DFT results

Calculations on the (001) face of K2(NO2)(NO3) (P1) with r2SCAN yield a surface energy γ of 0.14 J m⁻².
Calculations on the (110) surface of Zn8Se7S (F-43m) with r2SCAN yield a surface energy γ of 0.43 J m⁻².
Calculations on the (211) surface of La3Sn (Pm-3m) with r²SCAN+rVV10 yield a surface energy γ of 1.05 J m⁻².
With r2SCAN, we obtain for the (102) Zr6C2O surface (Pnnm) a surface energy γ of 2.11 J m⁻².
Calculations on the (101) surface of PrIn2Sn (P4/mmm) with r2SCAN yield a surface energy γ of 0.76 J m⁻².
Calculations on the (132) CaSc5Pd6 surface (Cmmm) with r2SCAN yield a surface energy γ of 1.18 J m⁻².
With r²SCAN+rVV10, we obtain for the (111) LiMgPdGa surface (F-43m) a surface energy γ of 1.06 J m⁻².
Calculations on the (013) HfPtGe surface (Pnma) with r2SCAN yield a surface energy γ of 1.81 J m⁻².